| Formula | Space group | Theory | Result |
|---|---|---|---|
| TaFe2B4 | Immm | DFT (PBEsol) | ρ 9.512 g/cc; average nearest-neighbor distance 1.932 angstrom; a-axis lattice constant 2.986 angstrom; unit-cell parameter b 3.142 angstrom; c-axis lattice parameter 12.50 angstrom; avg. NN distance at the Fe site (7 neighbors) 2.150 angstrom |
| BaPtHgGa2 | I-4m2 | DFT (r2SCAN) | ρ 9.600 g/cc; average nearest-neighbor distance 2.831 angstrom; a-axis lattice constant 4.743 angstrom; avg. NN distance at the Hg site (4 neighbors) 2.661 angstrom |
| V4WC4O | No. 166 | DFT (r2SCAN) | ρ 8.034 g/cc; average nearest-neighbor distance 2.070 angstrom; a-axis lattice constant 2.957 angstrom; c-axis lattice parameter 36.98 angstrom; avg. NN distance at the O site (6 neighbors) 2.211 angstrom |
| Ag2AlGaSe4 | No. 82 | hybrid DFT (HSE06) | ρ 5.233 g/cc; average nearest-neighbor distance 2.470 angstrom; a-axis lattice constant 6.018 angstrom; c-axis lattice parameter 11.01 angstrom; avg. NN distance at the Ag site (4 neighbors) 2.669 angstrom |